DFT results

Compound	Space group	System	Functional	Remark	Surface formation energy [J/m2]
PdAgO₂(100)	C2/m, #12	11.5 Å film	WC	doubtful: it includes the strain energy of another functional's geometry	1.1
KNaTl₂O₂(010)	Cm, #8	5.3 Å film	PBEsol	-	0.4
Y4RuPt3	P4/mmm	(110) surface, 9.7 Å film	HSE06	doubtful: it includes the strain energy of another functional's geometry	1.3
R-Nb₂O₅(010)	-	7.6 Å film	r²SCAN	-	0.7
Ru₅Co₂(11-20)	R-3m, #166	5.3 Å film	r²SCAN	doubtful: it includes the strain energy of another functional's geometry	2.7
V₈Cr(100)	I4/mmm, #139	17.7 Å film	LDA	doubtful: it includes the strain energy of another functional's geometry	2.9
MgTi2Ir2	P4/mbm	(100) surface, 11.1 Å film	BEEF-vdW	doubtful: it includes the strain energy of another functional's geometry	2.1
FeCoPt2	Pmmm	(110) surface, 8.7 Å film	EAM (force field)	-	2.5
CrRu₂Zn(110)	P4/mmm, #123	6.1 Å film	MACE-MPA-0 (machine-learned potential)	-	2.2
BaFeTeO6	P312	(11-20) surface, 10.2 Å film	r²SCAN	-	0.7
InGaO₂(10-10)	R-3m, #166	4.3 Å film	LDA	doubtful: it includes the strain energy of another functional's geometry	1.3
La5PtZn4	P4/mmm	(110) surface, 5.2 Å film	r²SCAN	doubtful: the cells may differ in a second way, such as a distortion that only some of them made, so their differences needn't come from the stated change	0.9
Pd₂SnSe₃(0001)	P-3m1, #164	15.0 Å film	HISS	doubtful: it includes the strain energy of another functional's geometry	0.3
BaMo3Te3	P63/m	(0001) surface, 6.8 Å film	r²SCAN	-	0.8
PtCu3	I4/mmm	(100) surface, 9.3 Å film	PET-OMat-S (machine-learned potential)	-	1.7
Ta₂MoCrN₄(11-20)	P-6m2, #187	7.1 Å film	PET-OMat-S (machine-learned potential)	-	2.1
Rb₂Na₃Br₅(010)	C2/m, #12	4.5 Å film	HSE06	-	0.1
Ta5Mo4	I4/mmm	(110) surface, 20.4 Å film	PBEsol	-	2.9
Sr₂ScBiO₆(010)	P2₁/c, #14	5.8 Å film	r²SCAN	-	1.2
NiTaO₄(100)	I4₁md, #109	9.8 Å film	HSE06	-	0.8
TaNbN	P21/m	(001) surface, 10.8 Å film	r²SCAN	-	3.1
SrMnIrP2	I-4m2	(100) surface, 7.9 Å film	BLYP	doubtful: it includes the strain energy of another functional's geometry	0.8
MgHgTe₂(100)	Pmn2₁, #31	11.5 Å film	HSE06	-	0.2
Cu3Nb2O8	P-1	(001) surface, 11.5 Å film	r²SCAN+D3(BJ)	not the ground state; doubtful: it includes the strain energy of another functional's geometry	1.2
La₃ZnN(11-20)	R-3c, #167	14.1 Å film	r²SCAN+D3(BJ)	doubtful: it includes the strain energy of another functional's geometry	1.1
LiTaIrAl(110)	F-43m, #216	6.5 Å film	PBEsol	-	2.5
rock-salt ScAs	Fm-3m	(001) surface, 13.5 Å film	LDA	doubtful: it includes the strain energy of another functional's geometry	0.9
Ag₈Al(100)	I4/mmm, #139	12.8 Å film	PET-OMAD-S (machine-learned potential)	-	1.2
GdCd2	P6/mmm	(11-20) surface, 7.4 Å film	HSE06	doubtful: it includes the strain energy of another functional's geometry	1.0
SrCa₃Zn₂(110)	P4/mmm, #123	10.5 Å film	PET-OMAD-S (machine-learned potential)	-	0.5
Ni6SnTe2	I4mm	(100) surface, 3.7 Å film	r²SCAN+SOC	doubtful: it includes the strain energy of another functional's geometry	1.2
Sc2SbBi	Pbcm	(010) surface, 10.8 Å film	optB88-vdW	doubtful: it includes the strain energy of another functional's geometry	1.0